First-principles data

Compound; Space group; Functional; Result
cesium samarium silver telluride (CsSm₂Ag₃Te₅); Cmcm, no. 63; r2SCAN+rVV10; "rms vibrational amplitude of cesium along a single axis at T = 0 K 0.048 angstrom; rms vibrational amplitude of silver along a single axis at T = 0 K 0.051 angstrom; rms vibrational amplitude of samarium along a single axis at T = 0 K 0.039 angstrom; rms vibrational amplitude of tellurium along a single axis at T = 0 K 0.040 angstrom"
CaCrP₂O₇; P1̄, no. 2; r2SCAN+U; "rms vibrational amplitude of calcium along a single axis at T = 0 K 0.051 angstrom; rms vibrational amplitude of chromium along a single axis at T = 0 K 0.044 angstrom; rms vibrational amplitude of phosphorus along a single axis at T = 0 K 0.041 angstrom; rms vibrational amplitude of oxygen along a single axis at T = 0 K 0.059 angstrom"
BaTaSbO₆; P3̄1c, no. 163; r²SCAN; "rms vibrational amplitude of barium along a single axis at T = 0 K 0.040 angstrom; rms vibrational amplitude of tantalum along a single axis at T = 0 K 0.031 angstrom; rms vibrational amplitude of antimony along a single axis at T = 0 K 0.032 angstrom; rms vibrational amplitude of oxygen along a single axis at T = 0 K 0.058 angstrom"
La₃CuGeS₇; P6₃, no. 173; r²SCAN; "rms vibrational amplitude of lanthanum along a single axis at T = 0 K 0.036 angstrom; rms vibrational amplitude of copper along a single axis at T = 0 K 0.050 angstrom; rms vibrational amplitude of germanium along a single axis at T = 0 K 0.040 angstrom; rms vibrational amplitude of sulfur along a single axis at T = 0 K 0.052 angstrom"
aluminum chromium selenide (AlCr₄Se₈); F4̄3m, no. 216; r²SCAN; "rms vibrational amplitude of aluminum along a single axis at T = 0 K 0.052 angstrom; rms vibrational amplitude of chromium along a single axis at T = 0 K 0.047 angstrom; rms vibrational amplitude of selenium along a single axis at T = 0 K 0.043 angstrom"
MgGe2O5; P-1; r²SCAN; "rms vibrational amplitude of magnesium along a single axis at T = 0 K 0.053 angstrom; rms vibrational amplitude of germanium along a single axis at T = 0 K 0.033 angstrom; rms vibrational amplitude of oxygen along a single axis at T = 0 K 0.052 angstrom"
ZnTe₆O₁₃; R3̄, no. 148; r²SCAN; "rms vibrational amplitude of zinc along a single axis at T = 0 K 0.045 angstrom; rms vibrational amplitude of tellurium along a single axis at T = 0 K 0.035 angstrom; rms vibrational amplitude of oxygen along a single axis at T = 0 K 0.062 angstrom"
LaPaN2Te; I4mm; r²SCAN; "rms vibrational amplitude of lanthanum along a single axis at T = 0 K 0.032 angstrom; rms vibrational amplitude of protactinium along a single axis at T = 0 K 0.027 angstrom; rms vibrational amplitude of nitrogen along a single axis at T = 0 K 0.055 angstrom; rms vibrational amplitude of tellurium along a single axis at T = 0 K 0.041 angstrom"
scandium rhenium oxide (Sc₆ReO₁₂); R3̄, no. 148; r²SCAN; "rms vibrational amplitude of scandium along a single axis at T = 0 K 0.042 angstrom; rms vibrational amplitude of rhenium along a single axis at T = 0 K 0.026 angstrom; rms vibrational amplitude of oxygen along a single axis at T = 0 K 0.055 angstrom"
Rb2ZrF6; P-3m1; r²SCAN; "rms vibrational amplitude of rubidium along a single axis at T = 0 K 0.053 angstrom; rms vibrational amplitude of zirconium along a single axis at T = 0 K 0.041 angstrom; rms vibrational amplitude of fluorine along a single axis at T = 0 K 0.078 angstrom"
barium gadolinium zinc oxide (Ba₅Gd₈Zn₄O₂₁); I4/m, no. 87; r²SCAN; "rms vibrational amplitude of barium along a single axis at T = 0 K 0.038 angstrom; rms vibrational amplitude of gadolinium along a single axis at T = 0 K 0.030 angstrom; rms vibrational amplitude of zinc along a single axis at T = 0 K 0.040 angstrom; rms vibrational amplitude of oxygen along a single axis at T = 0 K 0.060 angstrom"
gallium selenide (Ga₂Se₅); I4/m, no. 87; r2SCAN+rVV10; "rms vibrational amplitude of gallium along a single axis at T = 0 K 0.045 angstrom; rms vibrational amplitude of selenium along a single axis at T = 0 K 0.044 angstrom"
KHSeO₃ (potassium hydrogen selenite); P1̄, no. 2; r²SCAN; "rms vibrational amplitude of potassium along a single axis at T = 0 K 0.064 angstrom; rms vibrational amplitude of hydrogen along a single axis at T = 0 K 0.131 angstrom; rms vibrational amplitude of selenium along a single axis at T = 0 K 0.046 angstrom; rms vibrational amplitude of oxygen along a single axis at T = 0 K 0.071 angstrom"
BaMgPF; P4/nmm, no. 129; r²SCAN; "rms vibrational amplitude of barium along a single axis at T = 0 K 0.039 angstrom; rms vibrational amplitude of magnesium along a single axis at T = 0 K 0.056 angstrom; rms vibrational amplitude of phosphorus along a single axis at T = 0 K 0.052 angstrom; rms vibrational amplitude of fluorine along a single axis at T = 0 K 0.066 angstrom"
erniggliite (Tl₂SnAs₂S₆); -; r2SCAN+rVV10; "rms vibrational amplitude of thallium along a single axis at T = 0 K 0.051 angstrom; rms vibrational amplitude of tin along a single axis at T = 0 K 0.039 angstrom; rms vibrational amplitude of arsenic along a single axis at T = 0 K 0.046 angstrom; rms vibrational amplitude of sulfur along a single axis at T = 0 K 0.060 angstrom"
silver copper oxide (Ag₂Cu₂O₃); I4₁/amd, no. 141; r²SCAN; "rms vibrational amplitude of silver along a single axis at T = 0 K 0.047 angstrom; rms vibrational amplitude of copper along a single axis at T = 0 K 0.042 angstrom; rms vibrational amplitude of oxygen along a single axis at T = 0 K 0.057 angstrom"